transition-state theory on r2SCAN+rVV10 predicts that the reaction O-H* + TiCl4 → O-TiCl3* + HCl at a full inhibitor layer of acetic acid (bound by AcOH + OH* → C2H3O2* + H2O; 3.4 per nm²), less one molecule per cell, on a-SiO₂ (4.1 OH/nm²) (1.45 nm² cell, gas at 10 Pa) (remark: not checked against measurements; one patch of a glass that a learned potential made; the slab has a lower form; with estimated vibrations) has a log10 of the rate constant of desorption of the gaseous product in s⁻¹ (250 °C) of 11.2 and a log10 of the reaction probability per collision (250 °C) of -4.5.

r2SCAN+rVV10 gives the reaction TaCl5 → TaCl4* + Cl* at a full inhibitor layer of butanethiol (bound by BuSH → C4H9* + S* + ½ H2; 2.7 per nm²) on bare W(110) (1.48 nm² cell) (remark: the inhibitors move aside, over an unknown barrier) a Bader charge of the reacting Ta atom at the transition state of 1.98 e and a Bader charge of the reacting Cl atom at the transition state of -0.61 e.

PBE0-D3(BJ)//ωB97X-D3(BJ) predicts that the gas-phase dissociation Zr(OMe)2 → Zr(OMe) + OCH3 (remark: not checked against measurements; a ground state's spin is unsure) has a bond dissociation energy at 0 K of 4.88 eV.

ωB97X-D3(BJ) gives the bimolecular gas-phase addition step CH₄ + MoO₂Cl₂ → Mo(CH₃O)(OH)Cl₂ a Hirshfeld charge on the Mo in the product of 0.75 e and a Hirshfeld charge on the C in the product of -0.02 e.

LAK + Landauer transport gives the Al-terminated θ-CuAl2(110) / 4 atomic planes of Mo2N (fcc metal with ordered N in half of its octahedral holes)(001) / Al-terminated θ-CuAl2(110) junction (listed from the bottom up, matched at 5:6:5 surface cells, strained by up to 3.2%, each crystal's close-packed rows turned from the last one's by 16° then 16°) (remark: the same calculation in r2SCAN missed its lab check on sharp joins of pure metals; an idealized interface; may not be converged; a lower structure may exist) a specific resistance of 3.52 fΩ m², a mean electron reflection probability of 75.5 % and a Landauer conductance per area of 0.2144 ×10¹⁵ S/m².

PBEsol gives the band of the free O-H stretch of hydrogen-bonded OH2 bonded to Hf (3 modes per cell) on OH-covered monoclinic HfO₂(1̄11) (2.3 terminal OH nm⁻², 2.3 bridging OH nm⁻², 2.3 H₂O nm⁻²) (1.3 nm² cell) (remark: such values missed their lab check in r2SCAN+rVV10) a harmonic wavenumber (intensity-weighted mean) of 3612 cm-1.

r2SCAN + Landauer transport predicts that the junction of (0001)-oriented hcp titanium with (110)-oriented bcc molybdenum (mean of 3 small samples, listed from the bottom up, matched at 14:15 surface cells, strained by up to 0.7%, close-packed rows parallel, with about 50% of the atoms exchanged at random between the two interfacial planes) (remark: this method missed its lab check on sharp joins of pure metals; the mixing is imposed, and needn't be stable; may not be converged) has a specific resistance of 2.30 fΩ m².

PBEsol gives polar orthorhombic (Pca21) HfO2 with Ba on 3.12% of the cation sites and compensating vacancies on 1.56% of the O sites ((001) film at -2% biaxial strain, one quasi-random Hf31BaO63 cell, single domain, axis 1 the long one and 3 along the polarization as counted from fluorite) (remark: not checked against measurements) a piezoelectric constant e33 of -0.83 C/m², a piezoelectric constant e31 of -0.89 C/m², a piezoelectric constant e32 of -1.57 C/m², a piezoelectric constant e15 of -0.04 C/m² and a piezoelectric constant e24 of 0.72 C/m².